crystal	symmetry	system	method	average DOS within approximately ±0.2 eV of the Fermi level [states/eV per atom]	strain-induced change in total energy [meV/atom]	average of the two in-plane principal stresses (tension taken as positive) [GPa]
TaNi₅	Cmmm	-0.75% biaxial strain in the (001) plane	PBEsol	0.798	1.318	-2.397